A Ga atom (bonded to 4 O at 1.83 to 1.86 Å) in amorphous InGaZnO<sub>4</sub> quenched at 3 K/ps (defect-free, quenched sample 5) was studied in r2SCAN (remark: such values missed their lab check; a learned potential made the glass; the sign means little, as η is near 1), where its ⁷¹Ga quadrupole coupling C_Q (eQV_zz/h) equals -10.3 MHz and its electric field gradient asymmetry parameter equals 0.98.

Within r2SCAN+rVV10, Mo(NMe2)4 adsorbed on amorphous Al2O3 with 7.2 OH per nm² (coverage 0.90 per nm², intact) (remark: one small patch, and a learned potential made the glass; the surface is metastable, as it has a lower form; at best metastable, as a reacted form is lower in r2SCAN+rVV10) is found to have a total Bader charge summed over the adsorbate atoms, net of nuclear charge of 0.02 e and an adsorption-induced change in vacuum level, ΔE<sub>vac</sub> of -1.06 eV.

the aqueous cleavage of the Si-Ge bond of Si(GeH3)2(OH)-GeH3 (a cluster model of SiGe) by OH⁻ (3 further explicit waters, etchant at 1 mol/L, associative path) was studied in B3LYP-D4/C-PCM (remark: this method missed its lab check; ωB97M-V's barriers for Ge and SiGe are far above those from measured etch rates), where its free energy difference at 25 °C between the two points that fix the ωB97M-V barrier (upper minus lower) equals 70.8 kJ mol⁻¹.

the gas-phase reaction Al(N(CH3)2)2(hfac) → AlH(N(CH3)2)(hfac) + CH3NCH2 (hfac: hexafluoroacetylacetonate) was studied in r2SCAN+rVV10//PBE0-D3(BJ) (remark: not checked against measurements), where its molar reaction enthalpy at 298 K equals 173.5 kJ mol⁻¹.

C2* on Ni(111) was studied in rev-vdW-DF2 (remark: this method missed its lab check), where its E<sub>f</sub> (vs. CH<sub>4</sub>(g), H<sub>2</sub>(g)) equals 3.58 eV.

Within HSE06 on r2SCAN+rVV10 geometries, cubic rocksalt (B1) AlN with calcium and zirconium substituting 4.17% and 4.17% of the cations, respectively (stress-free, one quasi-random Al44Ca2Zr2N48 cell) (remark: this method missed its lab check) is found to have a calculated band gap (counting any defect levels) of 3.79 eV.

Within optB88-vdW//r2SCAN+rVV10, the reaction HfCp(NMe2)3 → C11H22HfN3* + H* (by C-H scission; HfCp(NMe2)3 = (cyclopentadienyl)tris(dimethylamido)hafnium) on bare Ru(0001) (1.01 nm² cell) (remark: r2SCAN+rVV10 missed its lab check on barriers; crowded by its periodic images) is found to have an activation energy from the adsorbed state of 0.47 eV and an E<sub>TS</sub> relative to the separated reactants of -2.17 eV.

the tantalum–thallium neutral-atom pair in isolation (lowest electronic state found, head-on collision, by centre-of-mass energy) was studied in scalar-relativistic ωB97M-V (remark: not checked against measurements), where its minimum interatomic separation R<sub>min</sub> in a collision at 300 eV equals 1.023 angstrom, its minimum interatomic separation R<sub>min</sub> in a collision at 1000 eV equals 0.779 angstrom and its minimum interatomic separation R<sub>min</sub> in a collision at 3000 eV equals 0.588 angstrom.

Fe on In's site in bixbyite In2O3 (Ia-3) (on the In site with 6 O neighbours at a mean 2.18 Å, net spin 3 μB at charge +2 and 4 μB at charge +1, in a metastable form at charge +1) was studied in HSE06 (remark: a lower electronic state was found; the carrier changes its orbital on the way; from an extrapolated curve; such barriers missed their lab check, and real ones can be far lower), where its classical e⁻ capture barrier (CCD curve crossing, q<sub>initial</sub> = +2) equals 0.33 eV.

a Si dangling bond (backed by two Si and one Ge) with added F near the interface of HfO2/SiO2 on Si0.5Ge0.5(001) strained to Si (0.6 Å into the Si0.5Ge0.5 from interface 1, the upper (001) face of Si0.5Ge0.5 against SiO2) was studied in HSE06 (remark: one site in one model; shallow levels aren't counted; a lower structure may be missing), where its charge state stable throughout the band gap of Si<sub>0.5</sub>Ge<sub>0.5</sub> equals 0.00 e.

the nitrogen–germanium neutral-atom pair in isolation (lowest electronic state found, the interaction energy over the bare nuclei's repulsion) was studied in scalar-relativistic r2SCAN (remark: not checked against measurements), where its screening function at r = 0.125 Å equals 0.412, its screening function at r = 0.15 Å equals 0.356, its screening function at r = 0.2 Å equals 0.270, its screening function at r = 0.25 Å equals 0.212, its screening function at r = 0.3 Å equals 0.172 and its screening function at r = 0.35 Å equals 0.139.

The reaction Al(HCOO)* + F* + HCOOH(g) → Al(HCOO)2* + HF(g) at a top Al atom (originally bonded to 5 F) on amorphous AlF3 (1.39 nm² cell) was studied in HSE06-D3(BJ)//r2SCAN+rVV10 (remark: not checked against measurements; a state may be metastable; one site of one small amorphous model), where its energy change on ligand uptake equals 0.35 eV.

Within RPBE//rev-vdW-DF2, the reaction CH<sub>3</sub>C(CH<sub>3</sub>)C(CH<sub>3</sub>)CH<sub>3</sub>* → CH<sub>3</sub>C(CH<sub>2</sub>)C(CH<sub>3</sub>)CH<sub>3</sub>* + H* on Ru/Si-terminated CsCl-type RuSi(110) is found to have an apparent activation barrier, referenced to the gas-phase reactant of 1.74 eV.

gaseous Mo(O)H⁻ (quintet, anion of: hydridooxomolybdenum) was studied in r2SCAN-D4//ωB97X-D3(BJ) (remark: the singlet is spin-contaminated, so the true gap may differ much; a ground state's spin is unsure), where its spin-splitting energy E<sub>singlet</sub> − E<sub>quintet</sub> (no ZPE) equals 0.41 eV.

The reaction N-H* + MgCp2 → N-Mg(C5H5)* + CpH (first ligand exchange) on NH<sub>2</sub>- and H-passivated Si(100)-2×1 with one of each per dimer, lined up on opposite sides of the dimer row (1.18 nm² cell) was studied in RPBE//r2SCAN+rVV10 (remark: not checked against measurements; a ligand has slipped in that state), where its E(pre-reaction complex) − E(surface) − E(gas-phase reactant) equals 0.40 eV.

the reaction ring-C6* → chain-C6* on Al/Ni-terminated NiAl(110) (chain-C6: a chain of bare carbon atoms, ring-C6: a ring of bare carbon atoms) was studied in r2SCAN+rVV10//rev-vdW-DF2 (remark: not checked against measurements), where its reaction energy with each species adsorbed separately equals -1.35 eV.

Within r2SCAN ΔSCF on r2SCAN+rVV10 geometries, a Si atom (bonded to N and 3 C) of intact adsorbed trimethyl(pyrrolidino)silane on hydroxylated (-111) face of monoclinic-phase HfO<sub>2</sub> bearing 2.3 terminal and 2.3 bridging OH groups per square nanometer (coverage 0.76 per nm²) (remark: its lab check passed, but had no case like this) is found to have a Si 2p3/2 BE (vs. E<sub>vac</sub> of the adsorbate-free surface, one-point calibration to experiment) of 105.91 eV.

Within PBEsol on r2SCAN geometries, a single interstitial Ba atom in a-InGaZnO<sub>4</sub> (charge +2, Fermi level at mid-gap, mean over cells' lowest sites) (remark: not checked against measurements; a learned potential made the glass) is found to have an incorporation energy with respect to bulk Ba of -5.69 eV and an incorporation energy relative to an isolated Ba atom of -7.80 eV.

The reaction Ru(dmbd)(CO)3 → Ru(dmbd)(CO)2* + CO (Ru(dmbd)(CO)3 = tricarbonyl(2,3-dimethylbutadiene)ruthenium) at a full inhibitor layer of acetic acid (bound by AcOH + OH* → C2H3O2* + H2O; 0.7 per nm²) on methylated amorphous SiO<sub>2</sub> with 2.8 Si-CH<sub>3</sub>/nm² and 1.4 OH/nm² (model of SiOCH) (1.45 nm² cell, gas at 10 Pa) was studied in transition-state theory on ωB97M-V//r2SCAN+rVV10 (remark: not checked against measurements; an unconfirmed saddle; one patch of a glass that a learned potential made; the slab may have a lower form; with estimated vibrations), where its log₁₀ of the net reaction rate per surface site (s⁻¹) at 150 °C, side reactions ignored equals -12.3, its log₁₀ of the net reaction rate per surface site (s⁻¹) at 250 °C, side reactions ignored equals -10.3 and its log₁₀ of the net reaction rate per surface site (s⁻¹) at 350 °C, side reactions ignored equals -8.9.

Within r2SCAN, a vacancy–F defect pair (v<sub>La</sub>–F<sub>O</sub>) in A-La<sub>2</sub>O<sub>3</sub> (in its lowest form at each charge) (remark: not checked against measurements) is found to have a ΔV<sub>rel</sub> (q = -4, E<sub>F</sub> = E<sub>V</sub>) of 11.2 Å³, a charge-state -4 relaxation volume, Fermi level pinned to the conduction band edge of 10.0 Å³, a dE_f/dε_∥ ((001) biaxial strain, tension positive, charge state -4, E<sub>F</sub> = E<sub>VBM</sub>) of -290 meV/%, a strain derivative of the defect formation energy for uniaxial stress along [100] (tensile strain positive), charge state -4, E<sub>F</sub> at the VBM, minimum over defect orientations of -62 meV/% and a maximum strain derivative of the defect formation energy over orientations, uniaxial tension along [100], charge state -4, Fermi level at the VBM of -53 meV/%.

host O atom near the interface of a-Al<sub>2</sub>O<sub>3</sub> on a-In<sub>3</sub>GaZn<sub>2</sub>O<sub>8</sub> (1.4 Å into the amorphous In3GaZn2O8 from interface 2, total charge +1, reaction: O-H → H on another O, sought towards the channel's middle) was studied in r2SCAN + harmonic transition-state theory (remark: one path at one site in one model; only H's modes are counted; no tunnelling; not checked against measurements), where its forward kinetic isotope effect, k<sub>H</sub>/k<sub>D</sub>, at 125 °C equals 3.7, its forward kinetic isotope effect, k<sub>H</sub>/k<sub>D</sub>, at 400 °C equals 2.4, its k<sub>H</sub>/k<sub>D</sub> for the reverse reaction at 125 °C equals 3.6 and its k<sub>H</sub>/k<sub>D</sub> for the reverse reaction at 400 °C equals 2.3.

An O atom (bonded to 1 Ga and 3 Zn; 3.95 Å from the defect) at interstitial H (charge +1; as a hydroxyl; nearest metals Zn at 2.5 Å, Zn at 2.7 Å, In at 2.7 Å, Zn at 2.7 Å and Ga at 2.8 Å) in non-crystalline In–Ga–Zn oxide with [In]:[Ga]:[Zn] = 1:3:6 was studied in LAK on r2SCAN geometries (remark: such values missed their lab check; a learned potential made the glass; includes a lasting rearrangement of the glass), where its NQCC C_Q for ¹⁷O equals -3.28 MHz.

Within RPBE, Ta6 cluster on Mo(110) (unreacted with the surface) (remark: the same calculation in r2SCAN+rVV10 missed its lab check) is found to have an energy of the heaped or upright form less the flat-lying form of 1.13 eV.

Within LAK on r2SCAN geometries, an O atom (of a hydroxyl; neighbours In at 2.08 Å (which has 5 O), In at 2.10 Å (6 O); H at 1.013 Å; 1.01 Å from the defect) at interstitial H (charge -1; as a hydroxyl; nearest metals In at 2.6 Å, In at 2.7 Å, In at 2.8 Å, In at 2.8 Å and Zn at 3.1 Å) in non-crystalline In–Ga–Zn oxide with [In]:[Ga]:[Zn] = 4:2:3 (remark: such values missed their lab check; a learned potential made the glass; it may ionize in a larger cell; metals trap two of the electrons, and in HSE06 such forms are almost never as stable as charge +1; includes a lasting rearrangement of the glass) is found to have a NQCC C_Q for ¹⁷O of 5.57 MHz and an electric field gradient asymmetry parameter of 0.56.

Within rev-vdW-DF2//r2SCAN+rVV10, the reaction HfI2* + F* + HI(g) → HfI3* + HF(g) at a top Hf atom (originally bonded to 6 F) on amorphous-phase HfF<sub>4</sub> (1.39 nm² cell) (remark: not checked against measurements; a state may be metastable; one site of one small amorphous model) is found to have an energy change on ligand uptake of 0.63 eV.

the gas-phase dissociative electron attachment e⁻ + PH2(NHMe) → PH2 + NHMe⁻ was studied in ωB97M-V//ωB97X-D3(BJ) (remark: not checked against measurements), where its thermochemical reaction threshold ΔE(0 K) equals 2.70 eV.

the aqueous half-reaction [SeO2(OH)2] + 2 H⁺ + 2 e⁻ ⇌ [SeO(OH)2] + H2O was studied in r2SCAN-D4/SMD//B3LYP-D4 with no outer waters (remark: the same calculation in ωB97M-V/SMD missed its lab check; the method's mean absolute error on like measurements is 0.26 V), where its E° vs SHE equals 1.12 V.

Within HISS, F on O's site in amorphous Ga2O3 (at an O site originally bonded to Ga at 1.86 Å, Ga at 1.86 Å, Ga at 1.91 Å) (remark: a learned potential made the glass; not checked against measurements; one site in one model; includes a lasting rearrangement of the glass) is found to have a charge-state transition level (+/-) under the CBM of 0.75 eV.

Within HSE06 on r2SCAN geometries, Sn solute atom at an In lattice site, coherent TB on (111), in InAs (F-43m) (a rotation twin, charge +1) (remark: not checked against measurements) is found to have a dopant segregation energy at the site closest to the fault plane, taken from the side of the polar fault with the lower dopant energy, negative values meaning segregation is favored of 0.011 eV and a dopant segregation energy at the most favorable site near the fault, taken from the side of the polar fault with the lower dopant energy, negative values meaning segregation is favored of -0.002 eV.

an isolated Li atom dissolved in a-SiOₓ of composition x = 1.75 (charge +1, mean over cells) was studied in HSE06 on r2SCAN geometries (remark: not checked against measurements; the glass is a bond-switching model), where its energy barrier to migrate 10 Å from the most stable site equals 0.70 eV.

Within DD-PBE0, amorphous indium gallium zinc oxide (In:Ga:Zn = 2:3:1 in atomic ratio) with interstitial hydrogen (174-atom sample no. 6, Fermi level at the conduction band minimum, against ½H2) (remark: a learned potential made the glass; the activation energy is too high, to judge by measurements) is found to have a combined formation (lowest) and long-range migration energy, E<sub>f</sub> + E<sub>b</sub>, in the +1 charge state of 0.91 eV.

The etch step *GaCl + HCl(g) → *GaCl-Cl + H (on 1 N) (HCl splitting its H-Cl bond; once the site has reacted with 1 HCl) on bare GaN(10-10) slab (0.99 nm² cell) was studied in rev-vdW-DF2//r2SCAN+rVV10 (remark: not checked against measurements; other bonds change too), where its reaction energy ΔE<sub>r</sub> (product relative to isolated reactants) equals -2.38 eV.